We ran rev-vdW-DF2 on the reaction Sc(MeCp)3* → Sc(cyclo[C(CH2)CHCHCHCH])(MeCp)2* + H* on Al/Sc-terminated Al3Sc(111) precovered with 3.4 C2H5 per nm² (simulation cell of 2.03 nm² in the surface plane) (remark: the surface itself rearranges; the layer rearranges into a higher form than its reference, and a lower one may exist) and found that its C-H distance in the transition state (breaking bond) is 1.69 Å, its magnitude of the transition state's imaginary frequency (rigid slab) is 1035 cm-1, its net Bader charge on the adsorbate in the transition state is -1.04 e and its zero-point correction to the forward barrier is -0.18 eV. We ran PBEsol on HSE06 geometries on the complex formed by silicon-site aluminum and a carbon-on-silicon antisite in 3C-SiC (space group F-43m) (3C polytype, charge 0, spin 1/2, about Cs symmetry, nucleus: Si with 4 C at 1.88 to 1.93 Å, 3.31 Å from the atom with the most spin, mean of 2 alike) (remark: the isotropic part lacks core polarization) and found that its isotropic ²⁹Si hyperfine coupling a is 3.82 MHz and its axial ²⁹Si hyperfine coupling b (A∥ = a + 2b) is -0.18 MHz. We ran rev-vdW-DF2 on the reaction IrCp(CO)2* → Ir(CO)2* + (Cp)* on Ir(111) precovered with 5.6 CO per nm² (simulation cell of 1.61 nm² in the surface plane) (remark: this method missed its lab check on clean surfaces' barriers; an adsorbate's ring lies on the surface, and has nearly left its metal) and found that its activation barrier from the adsorbed reactant is 0.52 eV. We ran r²SCAN on r²SCAN+rVV10 geometries on one He atom in non-crystalline LaAlO3 (at one cell's bottleneck, in a ring of 1 Al, 3 La and 4 O atoms, centred 1.21 Å from the nearest atom of the undisturbed glass, closest contact He to O 2.15 Å) (remark: not checked against measurements; a learned potential made the glass; bonds of the glass change; the top is approximate, as no saddle converged) and found that its barrier to permeation (highest point of the easiest path through the glass, relative to the free gas) is 1.30 eV and its barrier to diffusion (highest point of the easiest path through the glass, relative to the lowest site) is 1.07 eV. When AlN, layered hexagonal, buckling suppressed by constraint, cation-site dopants Li (16.7%) and Ta (16.7%) (0 GPa, Al32Li8Ta8N48 quasirandom supercell, single configuration) is calculated with DFT-PBEsol (remark: the same calculation in HSE06 missed its lab check), the calculated band gap (counting any defect levels) is 0.95 eV. We ran G₀W₀@r²SCAN + r²SCAN relaxation energies on barium-site iridium in tetragonal TiBaO3 (space group P4mm) (remark: the perfect host is probably unstable at 0 K; spin-orbit coupling matters here, and is left out; less sure for a partly filled d or f shell; a charge may not be stable; the host's gap is unsure; not converged with the cell's size; not checked against measurements) and found that its transition level above valence band (+4/+3) is 0.52 eV, its transition level above valence band (+3/+2) is 1.01 eV, its transition level above valence band (+1/0) is 2.45 eV and its transition level above valence band (0/-1) is 2.45 eV. When the NH3-assisted aqueous reaction Si(OSiH3)(NH2)2-NHSiH3 + H2O (Si–N cleavage, Si oxynitride cluster model) (1 M etchant, 3 more waters treated explicitly, associative channel) is calculated with ωB97M-V/SMD//B3LYP-D4 (remark: this method missed its lab check; probably overstates the barrier, as another protonated group would leave first; ωB97M-V's Si-N barriers are far below those from measured etch rates), the Gibbs energy barrier at 25 °C (largest rise from the reactants or any minimum reached first) is 53.6 kJ/mol and the log10 of the Eyring rate per bond in s⁻¹ (25 °C, 1 mol/L of etchant) is 3.4. We ran PBEsol ΔSCF on r²SCAN+rVV10 geometries on a surface Al atom (bonded to 5 O, and to Cl of the adsorbate; 1.6 Å below the adsorbate-free surface's top heavy atom) beside reacted SiH2Cl2 (split into ClH2Si (on O) and Cl (on Al)) on hydroxylated α-Al2O3(1-102), with 4.1 terminal OH and 4.1 bridging OH per nm² (coverage 0.82 per nm²) (remark: its lab check passed, but had no case like this; its calibration, in a metal, may not carry over; other products may be lower) and found that its core-level Al 2p3/2 binding energy (from the vacuum level of the adsorbate-free surface, calibrated to one measured line) is 78.99 eV.